{"formula": "orthorhombic La₃NbO₇", "sg": "Cmcm", "xc": "HSE06 hybrid DFT", "magnetization M [μB per atom]": 0.00}
{"formula": "monoclinic In₂₃MoAs₈Te₂₄", "sg": "Cm", "xc": "r2SCAN+rVV10", "remark": "the magnetic order is undecided", "magnetization M [μB per atom]": 0.00}
{"formula": "tetragonal TaPd₂", "sg": "I4/mmm", "xc": "r2SCAN meta-GGA", "magnetization M [μB per atom]": 0.00}
{"formula": "cubic NaBaScWO₆", "sg": "F4̄3m", "xc": "HSE06 hybrid DFT", "magnetization M [μB per atom]": 0.00}
{"formula": "Sr4CaMgAl4N8", "sg": "C2", "xc": "r2SCAN meta-GGA", "magnetization M [μB per atom]": 0.00}
{"formula": "tetragonal Zr₈Rh₄PdCu₃Sn₈", "sg": "P4̄", "xc": "r2SCAN meta-GGA", "magnetization M [μB per atom]": 0.00}
{"formula": "tetragonal SrAl₂Te₄", "sg": "P4/nbm", "xc": "r2SCAN+rVV10", "magnetization M [μB per atom]": 0.00}
{"formula": "tetragonal indium sulphide", "sg": "I4₁/amd", "xc": "r2SCAN+rVV10", "magnetization M [μB per atom]": 0.00}
{"formula": "triclinic CdSb₃₂O₄₇", "sg": "P1", "xc": "r2SCANh", "magnetization M [μB per atom]": 0.00}
{"formula": "LaBiO3", "sg": "R-3m", "xc": "r2SCAN meta-GGA", "magnetization M [μB per atom]": 0.00}
{"formula": "rhombohedral magnesium hexafluorostannate", "sg": "R3̄", "xc": "r2SCAN meta-GGA", "magnetization M [μB per atom]": 0.00}
{"formula": "monoclinic Ba₆AgS₅", "sg": "C2/m", "xc": "r2SCAN+rVV10", "magnetization M [μB per atom]": 0.00}
{"formula": "rhombohedral sodium bismuth disulfide", "sg": "R3̄m", "xc": "r2SCAN meta-GGA", "magnetization M [μB per atom]": 0.00}
{"formula": "triclinic Cu₃Ge₄O₁₀(OH)₂", "sg": "P1̄", "xc": "r2SCAN+U+rVV10", "remark": "the magnetic order is undecided", "magnetization M [μB per atom]": 0.05}
{"formula": "Ba3Si2Se2", "sg": "P21/m", "xc": "r2SCAN meta-GGA", "magnetization M [μB per atom]": 0.00}
{"formula": "orthorhombic CsBiWO₆", "sg": "Imma", "xc": "r2SCAN+U", "magnetization M [μB per atom]": 0.00}
{"formula": "tetragonal ScHfSb", "sg": "P4/nmm", "xc": "r2SCAN meta-GGA", "magnetization M [μB per atom]": 0.00}
{"formula": "hexagonal Ba₃GaN₃", "sg": "P6₃/m", "xc": "r2SCAN+rVV10", "magnetization M [μB per atom]": 0.00}
{"formula": "Mg9Co3Ga4O9", "sg": "P4/mmm", "xc": "r2SCAN meta-GGA", "remark": "the magnetic order is undecided", "magnetization M [μB per atom]": 0.03}
{"formula": "orthorhombic Ba₂CaCrO₆", "sg": "Ima2", "xc": "r2SCAN+U", "magnetization M [μB per atom]": 0.00}
{"formula": "skutterudite Co₂Ge₃Te₃", "xc": "rev-vdW-DF2", "magnetization M [μB per atom]": 0.00}
{"formula": "trigonal Ta₂Sb₃S₄", "sg": "P3̄m1", "xc": "r2SCAN+D4", "magnetization M [μB per atom]": 0.00}
{"formula": "trigonal La₅Ge₂As₂", "sg": "P3̄m1", "xc": "r2SCAN+D4", "remark": "the magnetic order is undecided", "magnetization M [μB per atom]": 0.10}
{"formula": "orthorhombic CoMnSiO₄", "sg": "Pnma", "xc": "r2SCAN+U", "magnetization M [μB per atom]": 0.00}